Within HSE06, C9H6O7Sr (P-1) is found to have a calculated lowest direct bandgap of 4.30 eV and a calculated band-gap energy (incl. SOC) of 4.30 eV.

Within HSE06, PrCuO2 (R-3m) (remark: 4f levels left out) is found to have a calculated lowest direct bandgap of 3.81 eV.

Within r²SCAN+rVV10, InTl3O3 (P2_1/m, No. 11) is found to have a calculated lowest direct bandgap of 1.58 eV and a calculated band-gap energy (incl. SOC) of 1.04 eV.

CdHg2S3 (Cmc2_1, No. 36) was studied in HSE06, where its calculated lowest direct bandgap equals 1.03 eV, its calculated band-gap energy (incl. SOC) equals 1.02 eV and its calculated minimum direct band gap with spin-orbit coupling equals 1.02 eV.

Within r²SCAN+U, WRaF6 (C2/m, No. 12) is found to have a calculated lowest direct bandgap of 2.48 eV and a calculated band-gap energy (incl. SOC) of 2.44 eV.

Ga2Na2Te3 (C2/m, No. 12) was studied in HSE06, where its calculated lowest direct bandgap equals 1.91 eV, its calculated band-gap energy (incl. SOC) equals 1.79 eV and its calculated minimum direct band gap with spin-orbit coupling equals 1.79 eV.

Within HSE06, AgYCa2Se4 (P2/m, No. 10) is found to have a calculated lowest direct bandgap of 2.10 eV and a calculated band-gap energy (incl. SOC) of 1.59 eV.

Within HSE06, La4N2Te3 (C2/m, No. 12) is found to have a calculated lowest direct bandgap of 1.85 eV, a calculated band-gap energy (incl. SOC) of 1.25 eV and a calculated minimum direct band gap with spin-orbit coupling of 1.71 eV.